Simulation summary

* LiZn2AlO4 in I-42m, aluminum-site lead, 1 in every 5 substituted: r²SCAN+rVV10 total magnetization of the cell 1 μB, maximum spin magnetic moment on a single atom 0.167 μB
* 8H-CdI2 in P3m1, Te substituting for I (site 2 of 8), 1 in 24: DFT (r2SCAN) total magnetization of the cell 1 μB, maximum spin magnetic moment on a single atom 0.488 μB
* Rb6Ag3Cr3Se2Cl16 in P1, closely spaced dopants: HLE17 total magnetization of the cell 9 μB, maximum spin magnetic moment on a single atom 3.407 μB
* hexagonal KLiSO4, oxygen-site phosphorus (2-fold site), 1 in every 24 substituted: DFT (r2SCAN) total magnetization of the cell 1 μB, maximum spin magnetic moment on a single atom 0.364 μB
* NaLi2AsO4 in Pmn2_1, oxygen-site chlorine (site 2 of 3), 1 in every 16 substituted: OFR2 total magnetization of the cell 1 μB, maximum spin magnetic moment on a single atom 0.252 μB
* Na3Ca3InP4 in P6_3mc, neutral phosphorus vacancy defect (4-fold site), 44-atom supercell: DFT (r2SCAN) (remark: doubtful: the moment doesn't fit the electron count, so bands are partly filled on this k-mesh) total magnetization of the cell 0.778 μB, maximum spin magnetic moment on a single atom 0.033 μB
* Cd7ZnSe5Te3 in Pm, As substituting for Se (site 2 of 5), 1 in 10: DFT-LDA (remark: doubtful) total magnetization of the cell 0.333 μB, maximum spin magnetic moment on a single atom 0.160 μB
* Cs2InF5 in P4/mmm, neutral indium vacancy defect, 32-atom supercell: DFT (r2SCAN) total magnetization of the cell 3 μB, maximum spin magnetic moment on a single atom 0.694 μB